* In-Zn-O in the amorphous phase (In:Zn at. ratio 1:2), In atom (bonded to 5 O at 2.07 to 2.17 Å), defect-free, quenched sample 3: HSE06 on r2SCAN geometries (remark: such values missed their lab check, which had only other elements; a learned potential made the glass) quadrupole coupling C_Q of ¹¹⁵In 126 MHz
* TiB2 (#191), vacancy-mediated Zn diffusion, on Ti's site, paired with a vacancy of Ti: r2SCAN meta-GGA (remark: not checked against measurements; may not be converged with the cell's size) solute-vacancy binding energy (positive if they attract) -0.09 eV
* HfO2(001) (monoclinic, hydroxylated, bridging OH at 7.6 nm⁻²), surface Hf atom (bonded to 8 O; 4.2 Å below the adsorbate-free surface's top heavy atom) beside reacted F2 (split into 2 × F (on Hf)), coverage 0.95 per nm²: r2SCAN ΔSCF on r2SCAN+rVV10 geometries (remark: its lab check passed, but had no case like this; other products may be lower; less sure for a transition metal in a compound) core-level Hf 4f7/2 binding-energy shift (relative to the substrate's own line) 0.24 eV, initial-state part of the Hf 4f7/2 shift (relative to the substrate's own line) 0.23 eV, final-state (screening) part of the Hf 4f7/2 shift (relative to the substrate's own line) 0.01 eV
* hydroxylated α-cristobalite SiO2(101) (single silanols, 4.9 OH/nm²), band of the Si-O stretch of OH bonded to Hf and Si (one mode per cell) at the reacting site after the step Hf-O-H* + Ti(OMe)4 → Hf-O-Ti(OMe)3* + MeOH (earlier: HfCl4 binds at O-H and loses Cl as HCl, then H2O replaces the grafted group's Cl with OH, releasing HCl (three times)), 1.6 nm² cell: DFT (PBEsol) (remark: the product may have lower forms) mean length of the stretching bonds 1.675 Å
* amorphous In-Ga-Zn oxide (In:Ga:Zn = 1:1:2), O atom (of a hydroxyl; neighbours Zn at 2.09 Å (which has 4 O), In at 2.16 Å (6 O), In at 2.32 Å (5 O); H at 0.995 Å; 1.0 Å from the defect) at interstitial H (charge +1; as a hydroxyl; nearest metals Zn at 2.5 Å, Zn at 2.5 Å, In at 2.7 Å, In at 2.7 Å and In at 2.7 Å): r2SCAN with half a core hole (remark: such values missed their lab check; a learned potential made the glass; includes a lasting rearrangement of the glass) shift of the onset of the O K-edge absorption (relative to the same atom without the defect) 1.68 eV, shift of the centroid of the O K-edge absorption (relative to the same atom without the defect) 1.29 eV
* interfacial Si vacancy (V_Si) at SiO2/Si(001), model 3, 4.9 Å into the Si from interface 1, at a site bonded to 4 Si: HSE06 hybrid DFT (remark: one site in one model; a metastable level; a nearby site is lower; a lower state of another sort isn't counted; a broken-symmetry spin state; this method missed its lab check) transition level above valence band of Si (0/-2) 0.74 eV
* the gas-phase addition OsO4 + BCl3 → OsO3(BCl2O)Cl: r2SCAN-D4 on a saddle from the learned potential OrbMol-v2 (remark: not checked against measurements; DFT didn't confirm this saddle) transition-state electronic energy relative to the separated reactants (singlet path, step 2 of 2) 27.2 kJ/mol
* clean InP(110) surface, surface In atom (bonded to 3 P, and to Cl of the adsorbate; 0.3 Å below the adsorbate-free surface's top heavy atom) beside reacted SiHCl3 (split into Cl2HSi (on P) and Cl (on In)), coverage 0.68 per nm²: PBEsol ΔSCF on r2SCAN+rVV10 geometries (remark: its lab check passed, but had no case like this; its calibration, in a metal, may not carry over; other products may be lower) core-level In 3d5/2 binding energy (from the vacuum level of the adsorbate-free surface, calibrated to one measured line) 449.21 eV
* Ta at the Σ19 (331)[1-10] symmetric tilt grain boundary in fcc Cu, substituting for Cu, 0.9 solute atoms per nm²: LAK + Landauer transport (remark: the same calculation in r2SCAN missed its lab check on pure metals' clean boundaries; may not be converged) specific resistance added to the clean boundary's 0.193 fΩ m², specific resistance 0.456 fΩ m², mean electron reflection probability 34.5 %, Landauer conductance per area 0.7553 ×10¹⁵ S/m²
* LaCl3 surface with (10-10) orientation, reaction La* + Cl* + CH3SH(g) → La(SCH3)* + HCl(g) at a top La atom (originally bonded to 8 Cl), 1.96 nm² cell: HSE06-D3(BJ)//r2SCAN+rVV10 (remark: not checked against measurements) reaction energy of the ligand's uptake 0.28 eV
* reaction Rh(EtCp)(cod)* → Rh(cyclo[C(CHCH3)CHCHCHCH])(cod)* + H* on Rh(111) precovered with 5.7 NH per nm², 1.57 nm² cell, cod: 1,5-cyclooctadiene: harmonic transition-state theory on RPBE//rev-vdW-DF2 (remark: any barrier to entering the layer is left out; may be too fast, as any rise to the separated fragments isn't counted) log10 of the reaction probability per collision from the gas (300 °C, if the layer doesn't block it) -27.6
* H diffusion along the coincidence interface of Ru(0001) with TiN(001), matched at 16:11 surface cells, rotated by 4.3°, TiN strained by 3.1% and -0.2%: DFT (PBEsol) (remark: the same calculation in r2SCAN missed its lab check; an idealized interface) activation energy including any defect formation (along [2-1-10]) 0.52 eV, activation energy including any defect formation (along [01-10]) 0.52 eV, activation energy in the easiest direction minus the bulk's -0.07 eV, activation energy in the easiest direction minus the bulk's, plus the segregation energy -0.21 eV